{"compound": "gas-phase dissociation NiF(acac)⁻ → NiF + acac⁻", "system": "acac: acetylacetonato", "method": "ωB97M-V//ωB97X-D3(BJ)", "remark": "not checked against measurements", "dissociation energy at 0 K [eV]": 2.87}